Mg_1 on Ta(110), unreacted with the surface by RPBE (remark: the same calculation in r2SCAN+rVV10 missed its lab check) => adatom binding energy Eb, free-atom reference (positive = bound) 1.72 eV
interstitial H at the coincidence interface of C54 TiSi2(001) with Si-terminated 3C-SiC(111), one solute atom per 0.59 nm², matched at 3:7 surface cells, rotated by 10.7°, SiC strained by 1.6% and 1%, with a the shortest axis and c the longest by RPBE (remark: the same calculation in r2SCAN missed its lab check; an idealized interface, with no sites tried inside the SiC) => ΔW_sep per solute atom (Rice-Wang), solute on the TiSi2 fracture surface, negative for embrittlement -0.60 eV
AlTa2C in P63/mmc, #194, vacancy-assisted bismuth migration, on Al's site, paired with a vacancy of Al by r2SCAN => Bi magnetic moment at the saddle point 0 μB, defect relaxation volume in the saddle-point configuration 7.0 Å3, nearest bismuth-tantalum distance at the transition state 2.85 angstrom, nearest bismuth-aluminum distance at the transition state 2.94 angstrom
α-cristobalite SiO2(101) with 4.9 NH2 per nm², etch step (*O)SiF3 + Cl2(g) → *OCl + SiClF3(g) (Cl2 breaking the last Si-O back bond; once the site has reacted with 2 HF), 1.63 nm² cell by transition-state theory on HSE06-D3(BJ)//r²SCAN+rVV10 (remark: r2SCAN+rVV10 missed its lab check on barriers; a lower path may exist; the surface is metastable, as it has a lower form) => decadic logarithm of the barrier-crossing frequency per vacant site in s⁻¹ from the gas at 1 Torr and 25 °C -48.7, decadic logarithm of the barrier-crossing frequency per vacant site in s⁻¹ from the gas at 1 Torr and 250 °C -27.0, decadic logarithm of the barrier-crossing frequency per vacant site in s⁻¹ from the gas at 1 Torr and 600 °C -15.3, log₁₀ of the surface reaction rate constant k (s⁻¹) from the adsorbed state at 25 °C -44.4, log₁₀ of the surface reaction rate constant k (s⁻¹) from the adsorbed state at 250 °C -20.1, log₁₀ of the surface reaction rate constant k (s⁻¹) from the adsorbed state at 600 °C -7.2
aqueous HF2⁻ cleavage of the Si-Sb bond of the SiF3-SbH2 cluster, a model of antimony-doped silicon, 3 further explicit waters, etchant at 1 mol/L, associative path by r²SCAN-D4/SMD//B3LYP-D4 (remark: this method missed its lab check) => ΔG(TS4) vs. separated reactants (H transfer, 25 °C) -28.6 kJ mol⁻¹, Gibbs energy ΔG of the post-reactive complex relative to the reactants at infinite separation (25 °C) -124.4 kJ mol⁻¹
B on Si's site with added H near the interface of pseudomorphic Si0.75Ge0.25 on Si(001), 3.4 Å into the Si0.75Ge0.25 from interface 1 by r2SCAN (remark: one site in one model; not checked against measurements) => reaction energy ΔE of passivation by atom exchange with H2 molecules, for a Fermi level in the middle of the Si0.75Ge0.25 band gap (ΔE < 0 if exothermic) 0.74 eV
non-crystalline MgSiO3, one He atom by transition-state theory on PBE0-D3(BJ) on r²SCAN+rVV10 geometries (remark: not checked against measurements; a learned potential made the glass; uncertain by an order of magnitude or more; a real film may be far more permeable) => median log10 gas permeability over 5 cells (mol·m⁻¹·s⁻¹·Pa⁻¹, dilute limit, 25 °C) -31.0, median log10 gas permeability over 5 cells (mol·m⁻¹·s⁻¹·Pa⁻¹, dilute limit, 200 °C) -24.5, median log10 gas permeability over 5 cells (mol·m⁻¹·s⁻¹·Pa⁻¹, dilute limit, 400 °C) -21.2, median log10 gas permeability over 5 cells (mol·m⁻¹·s⁻¹·Pa⁻¹, dilute limit, 900 °C) -17.9
one S atom on free-standing monolayer 1H-MoS2 with O in place of one S of the upper face, at the transition state for passing through by HSE06-D3(BJ) on r²SCAN+rVV10 geometries (remark: bonds of the sheet break open; the guest pulls one of the sheet's atoms from its place; changing places with one of the sheet's atoms may be far easier) => theoretical Γ-point band gap (81-atom sheet supercell) 1.29 eV
(111) face of bare silver, ordered monolayer of the alkyne C12H5F17 (R-C≡CH → RCC* + ½ H2, R = 1H,1H,2H,2H-perfluorodecyl), 2.32 molecules per nm², 1 per cell by optB88-vdW on rev-vdW-DF2 geometries (remark: not checked against measurements; noisy by about 0.05 eV) => Φ_bare 4.78 eV
HfO2 in Pca21, F on O's site next to interstitial H, charge -1, spin 1/2, on the O site with 3 Hf at a mean 2.10 Å, about C1 symmetry by DD-PBE0 on HSE06 geometries (remark: this charge is never the stable one; the electron may be partly the host's own) => integrated spin density summed over all F sites 0.04 electrons, integrated spin density summed over all H sites 0.09 electrons, integrated spin density summed over all Hf sites 0.58 electrons, integrated spin density summed over all O sites 0.30 electrons
monoclinic zirconia, F_i-Al_Zr complex, charge -1, spin 1/2, about C1 symmetry, nucleus: F with 3 Zr at 2.15 to 2.64 Å and 3 O at 2.40 to 2.44 Å, part of the defect, 2.4 Å from the atom with the most spin by r²SCAN on HSE06 geometries (remark: this charge is never the stable one) => spin density integrated over the atom's Voronoi cell 0.000 electrons
HfZrO4 (HZO) in Pc, #7, point defect S_O, polar orthorhombic phase, Hf and Zr in alternate (001) planes, charge +1, spin 1/2, on the O site with 2 Hf and 1 Zr at a mean 2.11 Å, about C1 symmetry, nucleus: O with 2 Zr at 2.14 to 2.28 Å and 2 Hf at 2.15 to 2.30 Å, 2.75 Å from the atom with the most spin by HSE06 (remark: this charge is never the stable one) => isotropic ¹⁷O HFCC -17.0 MHz, anisotropic part b of the ¹⁷O hyperfine interaction (A∥ = a_iso + 2b) -9.18 MHz, eQV_zz/h at the ¹⁷O nucleus 1.05 MHz, EFG asymmetry parameter η 0.81, spin density integrated over the atom's Voronoi cell 0.056 electrons, site-projected net spin of s character (PAW sphere) 0.002 electrons
bare anatase TiO2(101), ordered monolayer of the thiol C11H25NS (R-SH → RS* + H*, R = 11-aminoundecyl, H* on a surface anion) by BEEF-vdW on rev-vdW-DF2 geometries (remark: not checked against measurements; a small difference, which magnifies errors; at one density or more, protons moved, so the layer isn't quite the equation's product) => grafting energy per additional molecule between grafting densities of 2.58 and 3.45 nm⁻² (negative = favourable) -1.1 eV, grafting energy per additional molecule between grafting densities of 3.45 and 5.17 nm⁻² (negative = favourable) -0.5 eV
Si (silicon), Cr_i-Au_Si complex, in its lowest form at each charge by r2SCAN (remark: the spin is unsure) => (0/+) level relative to the valence band maximum 0.13 eV, pressure dependence of the (+1/0) level above EV, d(ET − EV)/dP -5 meV/GPa, pressure coefficient of the energy separation from the (+1/0) level up to the CBM -13 meV/GPa
β-Si3N4(0001) at surface densities of 6.0 Cl nm⁻² and 6.0 NH nm⁻², etch step (*N)2(*NH)SiCl + HF(g) → (*N)(*NH)SiClF + *NH (HF breaking the Si-N back bond (to *N)), 1.50 nm² cell by transition-state theory on HSE06-D3(BJ)//r²SCAN+rVV10 with a CCSD(T) cluster correction (remark: r2SCAN+rVV10 missed its lab check on barriers; a higher saddle may lie on the way) => decadic logarithm of the barrier-crossing frequency per vacant site in s⁻¹ from the gas at 1 Torr and 25 °C -28.4, decadic logarithm of the barrier-crossing frequency per vacant site in s⁻¹ from the gas at 1 Torr and 250 °C -15.3, decadic logarithm of the barrier-crossing frequency per vacant site in s⁻¹ from the gas at 1 Torr and 600 °C -8.2, log₁₀ of the surface reaction rate constant k (s⁻¹) from the adsorbed state at 25 °C -21.9
the reaction Mo(cyclo[CCHCHCHCHCH])(CO)3* → Mo(CO)3* + cyclo[CCHCHCHCHCH]* on Mo(110) by harmonic transition-state theory on optB88-vdW//rev-vdW-DF2 (remark: the same calculation in rev-vdW-DF2 missed its lab check on barriers; an adsorbate's ring lies on the surface, and has nearly left its metal) => log10 kf(200 °C) in s⁻¹ 6.9, log10 kf(300 °C) in s⁻¹ 7.8, log10 kf(400 °C) in s⁻¹ 8.4